- Ag5Al10Cd (space group No. 44), middle one of the dopant pairs: PBEsol (remark: doubtful: the cells may differ in a second way, such as a distortion that only some of them made, so their differences needn't come from the stated change) interaction energy of the pair (negative for attraction) -0.042 eV
- C9Mo8Sr (space group No. 160), two solute atoms far from each other: PET-MAD-S 1.6 (machine-learned potential) (remark: doubtful: the cell, or its vacuum, may be too small for this result) interaction energy of the pair (negative for attraction) 0.169 eV
- BC7K8 (space group No. 21), dopants on nearby sites: WC (remark: doubtful: it includes the strain energy of another functional's geometry) interaction energy of the pair (negative for attraction) -0.725 eV
- Bi8ClSe5 (space group No. 160), middle one of the dopant pairs: GAM (remark: doubtful: it includes the strain energy of another functional's geometry) interaction energy of the pair (negative for attraction) 0.409 eV
- HfTi7Zn4N4 (space group C2/m), close pair: OFR2 (remark: doubtful: it includes the strain energy of another functional's geometry) interaction energy of the pair (negative for attraction) -0.038 eV
- In7SnAs5Sb (space group P1), far pair: r2SCAN interaction energy of the pair (negative for attraction) -0.048 eV
- ordered In3Ga6As1.5Sb6.5Bi (space group No. 157), middle one of the dopant pairs: LDA (remark: doubtful: it includes the strain energy of another functional's geometry) interaction energy of the pair (negative for attraction) -0.043 eV
- ZnIn6P5As2 (space group C2), far pair: PBEsol interaction energy of the pair (negative for attraction) 0.062 eV